r2SCAN gives F trapped at a vacancy of Nb in NbC (Fm-3m) (F next to 5 Nb and 7 C, host C displaced off the lattice sites) a shortest F-Nb distance of 2.39 Å, a shortest F-C distance of 2.96 Å, a distance of F from the nearest ideal C site (a vacated one) of 0.08 Å and a distance of F from the nearest vacated Nb site of 2.3 Å.